Computed values

According to r2SCAN on r2SCAN+rVV10 geometries, intact adsorbed AlH3(NMe3) on clean (110) surface of molybdenum (surface concentration Γ = 0.89 nm⁻²) (remark: at best metastable, as a reacted form is lower) has a post-adsorption work function φ of 2.73 eV.